| Compound | Symmetry | System | Functional | Remark | Result |
|---|---|---|---|---|---|
| InGaZnO4 | No. 10 | N interstitial defect, ordered cation arrangement, net magnetization 1 μB (q = +2), 2 μB (q = +1), local-minimum rather than ground-state structure for q = +2 | HSE06 hybrid DFT | one charge is never the lowest (negative U); from an extrapolated curve; such values missed their lab check | lattice relaxation energy in charge state +2, starting from the relaxed structure of charge state +1 1.51 eV; electron–phonon coupling strength (Huang–Rhys factor) in charge state +2, from the geometry of charge state +1 49 |
| monoclinic HfO2 | No. 14 | substitutional La on the Hf site, net magnetization 2 μB (q = +1), 1 μB (q = 0) | DD-r²SCAN | the same atoms are lower as another defect; from an extrapolated curve; such values missed their lab check | lattice relaxation energy in charge state +1, starting from the relaxed structure of charge state 0 1.04 eV; electron–phonon coupling strength (Huang–Rhys factor) in charge state +1, from the geometry of charge state 0 27 |
| wurtzite AlN | - | N-on-Al antisite defect, net magnetization 0 μB (q = +2), 1 μB (q = +1) | DD-r²SCAN | a lower electronic state was found; such values missed their lab check | lattice relaxation energy in charge state +2, starting from the relaxed structure of charge state +1 1.12 eV; electron–phonon coupling strength (Huang–Rhys factor) in charge state +2, from the geometry of charge state +1 17; effective phonon frequency ħΩ for charge state +2 in the +2/+1 configuration coordinate diagram 62 meV; lattice relaxation energy in charge state +1, starting from the relaxed structure of charge state +2 2.80 eV; electron–phonon coupling strength (Huang–Rhys factor) in charge state +1, from the geometry of charge state +2 67; effective phonon frequency ħΩ for charge state +1 in the +2/+1 configuration coordinate diagram 40 meV |
| diamond-cubic Ge | - | pair made of a H interstitial defect and substitutional C, net spin moment: 1 μB for charge 0, 0 μB for charge -1, metastable defect configuration for charge -1 | HSE06 hybrid DFT | such values missed their lab check | lattice relaxation energy in charge state 0, starting from the relaxed structure of charge state -1 0.28 eV; electron–phonon coupling strength (Huang–Rhys factor) in charge state 0, from the geometry of charge state -1 22; effective phonon frequency ħΩ for charge state 0 in the 0/-1 configuration coordinate diagram 13 meV; lattice relaxation energy in charge state -1, starting from the relaxed structure of charge state 0 0.21 eV; electron–phonon coupling strength (Huang–Rhys factor) in charge state -1, from the geometry of charge state 0 16; effective phonon frequency ħΩ for charge state -1 in the 0/-1 configuration coordinate diagram 13 meV |